Calculated properties

* (0001) surface of α-Al2O3, hydroxylated with 15.3 bridging OH per nm², reaction O-H* + Pt(acac)2 → O-Pt(acac)* + Hacac (first ligand exchange), simulation box cross-sectional area: 1.37 nm2: rev-vdW-DF2//r2SCAN+rVV10 (remark: r2SCAN+rVV10 missed its lab check on barriers) transition-state energy above the adsorbed reactants 2.09 eV, transition-state energy relative to the separated reactants 0.72 eV, Eb,rev from an intermediate state 0.78 eV, overall barrier height including desorption, max(Ej − Ei) over all states i and later states j 2.09 eV
* glassy GaF3, ligand transfer F* + SiCl2(CH3)2 → Cl* + SiFCl(CH3)2, which hands Cl to a top Ga atom (originally bonded to 5 F), periodic surface cell, 1.39 nm² in area: r2SCAN+rVV10 (remark: this method missed its lab check on barriers; one site of one small amorphous model) ΔE‡ relative to the adsorbed state 0.34 eV, transition-state energy relative to the separated reactants -0.33 eV, barrier for the reverse step, starting from the adsorbed products 0.91 eV
* OH-terminated α-cristobalite SiO2(101), 4.9 single SiOH/nm², reaction O-Zr(NMe2)3* + OH → O-Zr(NMe2)2(NMeCH2)* + H2O (hydrogen abstraction by a radical; following O-H* + Zr(NMe2)4 → O-Zr(NMe2)3* + HNMe2; the grafted Zr is bonded to one O and one OH of the surface), slab model with a 1.63 nm² lateral cell: r2SCAN+rVV10 (remark: not checked against measurements; no saddle was found; the starting surface has a lower form) Ea (relative to the path's starting point) 0.00 eV, energetic span δE, max(Ej − Ei) with state j after state i, desorption included 0.22 eV
* Si(110), with one H on each top Si atom, etch step (*Si)(*SiH)2Si• + SF4(g) → (*Si)(*SiH)2SiF + SF3(g) (the dangling bond taking F from SF4), 1.25 nm² cell: RPBE//r2SCAN+rVV10 (remark: r2SCAN+rVV10 missed its lab check on barriers; semilocal DFT tends to lower or remove radicals' barriers) intrinsic activation barrier (referenced to the adsorbed reactants) 0.31 eV, transition-state energy relative to the separated reactants 0.55 eV, ΔE‡_rev (adsorbed products → TS) 2.21 eV, maximum energy increase from any state to any later state along the reaction path, counting desorption 0.55 eV
* Br-terminated Ge(100)-(2×1) (one Br per dimer atom), etch step H(g) → H (on the site's neighbour Ge), with the surface's Ge-Ge parted (the first reaction of H• near the Ge-Ge back bond of (*Ge)2(*GeBr)GeBr), simulation box with 1.28 nm² in-plane area: HSE06-D3(BJ)//r2SCAN+rVV10 (remark: this method missed its lab check on barriers; a lower path may exist; another bond may react more easily; semilocal DFT tends to lower or remove radicals' barriers; the saddle may be that of another motion) intrinsic activation barrier (referenced to the adsorbed reactants) 0.05 eV, transition-state energy relative to the separated reactants 0.02 eV, energy barrier for the reverse reaction 0.98 eV, overall activation energy (maximum energy increase from any state to any subsequent state) 0.05 eV
* hydrogenated amorphous silicon, with 10% H (modelled as H12Si108), reaction Si-H + CH3OH → Si-OCH3 + H2 of one molecule with one Si-H bond, at one 1.5 Å bond picked for a low transition state, with the attacked Si bonded to H at 1.50, Si at 2.35, Si at 2.45 and Si at 2.49 Å, and the leaving H to 1 Si: rev-vdW-DF2 on r2SCAN+rVV10 geometries (remark: barely checked against measurements; a learned potential made the glass; other bonds change too; probably about 0.2 eV too low, to judge by coupled cluster on molecules) activation barrier ΔE‡ referenced to the molecule's most stable precursor state at the bond 1.54 eV
* otherwise bare Si0.5Ge0.5(001)-2×1 surface, biaxially strained by −2.0% to match the in-plane lattice of Si, reaction OH* → O* + H* (decomposition of an adsorbed fragment; the group's H moves to a surface Si atom that is two bonds from its site, and its O atom bonds to a surface Ge atom that is bonded to its site) at the two atoms of one dimer (Si-OH and Si-H), slab model with a 2.36 nm² lateral cell: r2SCAN+rVV10 (remark: this method missed its lab check on barriers; one random arrangement of the alloy) forward activation energy 1.56 eV, activation energy for the back reaction 1.19 eV
* amorphous Si3N4 slab bearing 4.3 NH2 and 4.3 NH per square nanometer of surface, etch step (*N)Si(OH)3 + H2O(g) + H2O(g) → *NH + H2O(g) + Si(OH)4(g) (H2O breaking the last Si-N back bond, with a second H2O as the proton's relay; once the site has reacted with 2 H2O), at the Si atom initially coordinated to three O at 1.63, 1.64 and 1.64 Å and one N at 1.71 Å, breaking the 1.71 Å bond, 1.16 nm² supercell: r2SCAN+rVV10 (remark: this method missed its lab check on barriers; its edge-sharing tetrahedra may be unusually reactive; one patch of a glass that a learned potential made; one site of one small amorphous model; the surface is metastable, as it has a lower form) intrinsic activation barrier (referenced to the adsorbed reactants) 1.76 eV, transition-state energy relative to the separated reactants 0.43 eV, ΔE‡_rev (adsorbed products → TS) 1.72 eV, maximum energy increase from any state to any later state along the reaction path, counting desorption 1.84 eV
* 4H-SiC(000-1) surface with each topmost C atom terminated by one H atom, etch step H(g) → H (on the site's own C), with the surface's Si-C (the named bond) parted, which frees CH4 (the first reaction of H• near the C-Si back bond of (*Si)CH3; once the site has reacted with 2 H2), simulation box with 0.98 nm² in-plane area: RPBE//r2SCAN+rVV10 (remark: r2SCAN+rVV10 missed its lab check on barriers; another bond may react more easily; on the hexagonally stacked one of this polytype's two terraces; semilocal DFT tends to lower or remove radicals' barriers) intrinsic activation barrier (referenced to the adsorbed reactants) 0.16 eV, transition-state energy relative to the separated reactants 0.22 eV, energy barrier for the reverse reaction 3.23 eV, overall activation energy (maximum energy increase from any state to any subsequent state) 0.22 eV
* chlorine-terminated m-HfO2(-111) with a Cl surface density of 9.2 nm⁻², ligand transfer Cl* + H(Me2amd) → Me2amd* + HCl (Me2amd = N,N'-dimethylacetamidinate), which hands Me2amd to a top Hf atom (originally bonded to 4 O and 3 Cl), periodic surface cell, 1.31 nm² in area: r2SCAN+rVV10 (remark: this method missed its lab check on barriers; a lower path may exist; a surface atom is also pulled from its site; includes the strain of a crowded layer; the saddle may be that of another motion) ΔE‡ relative to the adsorbed state 2.40 eV, transition-state energy relative to the separated reactants 1.93 eV
* otherwise clean GaP(001)-2×4 with mixed dimers, reaction C2H5* + H* → C2H6(g) (recombinative desorption) at the two atoms of one dimer (Ga-C2H5 and P-H), 2.36 nm² cell: rev-vdW-DF2//r2SCAN+rVV10 (remark: r2SCAN+rVV10 missed its lab check on barriers; a higher saddle may lie on the way; the surface rearranged as it relaxed) activation energy Ea 1.52 eV, ΔE‡_rev (adsorbed products → TS) 1.58 eV
* hydroxylated m-ZrO2(001), OH_br density = 7.5 nm⁻² (br = bridging), reaction O-H* + AlCl3 → O-AlCl2* + HCl (first ligand exchange), slab model with a 1.07 nm² lateral cell: RPBE//r2SCAN+rVV10 (remark: r2SCAN+rVV10 missed its lab check on barriers; a higher saddle may lie on the way; a lower path may exist) Ea, largest rise from a local minimum to a saddle point 0.68 eV, transition-state energy relative to the separated reactants -0.30 eV, reverse activation barrier, largest minimum-to-saddle rise 0.59 eV, energetic span δE, max(Ej − Ei) with state j after state i, desorption included 0.76 eV
* bixbyite-structure In2O3(111) fluorinated to 3.4 F per nm², ligand transfer F* + AlCl(CH3)2 → CH3* + AlFCl(CH3), which hands CH3 to a top In atom (originally bonded to 3 O and 3 F; already with 2 CH3 in place of as many F; already 2.7 Å from its original site), periodic surface cell, 1.78 nm² in area: ωB97M-V//r2SCAN+rVV10 (remark: r2SCAN+rVV10 missed its lab check on barriers; the barrier may be largely the molecule's release from another site; the reagent may bind far more strongly at the surface's O) ΔE‡ relative to the adsorbed state 1.59 eV
* hydrogen-covered germanium (001) 2×1 surface, reaction GaCl3(g) + H* → GaCl2* + HCl(g) (exchange with a surface group; the two bonds swap partners) at a surface Sn atom next to Ge, slab model with a 2.56 nm² lateral cell: r2SCAN+rVV10 (remark: not checked against measurements) transition-state energy relative to the adsorbed state 1.08 eV, transition-state energy relative to the separated reactants 0.15 eV, ΔE‡_rev (adsorbed products) 0.56 eV